{"formula": "InB2N3", "case": "2D sheet, +3% uniaxial strain in its plane, at right angles to a shortest lattice vector", "xc": "HSE06", "ionization potential (IP) [eV]": 5.9}
{"formula": "BiSb3S6", "case": "2D sheet, +2% uniaxial strain in its plane, at right angles to a shortest lattice vector", "xc": "LDA", "remark": "doubtful", "ionization potential (IP) [eV]": 5.6}
{"formula": "antimony telluride", "case": "2D sheet", "xc": "r²SCAN+D3(BJ)", "ionization potential (IP) [eV]": 5.0}
{"formula": "GeAsSe", "case": "2D sheet, +3% biaxial strain in its plane", "xc": "HSE06+D3(BJ)", "ionization potential (IP) [eV]": 6.2}
{"formula": "SnPtS4", "case": "2D sheet, +1% biaxial strain in its plane", "xc": "PBE", "ionization potential (IP) [eV]": 6.2}
{"formula": "calcium chloride", "case": "2D sheet, -3% uniaxial strain in its plane, at right angles to a shortest lattice vector", "xc": "HSE06@PBE", "ionization potential (IP) [eV]": 9.2}
{"formula": "molybdenum trioxide", "case": "2D sheet, +3% biaxial strain in its plane", "xc": "LDA", "ionization potential (IP) [eV]": 8.9}
{"formula": "copper tungsten sulfide", "case": "2D sheet", "xc": "HSEsol", "ionization potential (IP) [eV]": 6.5}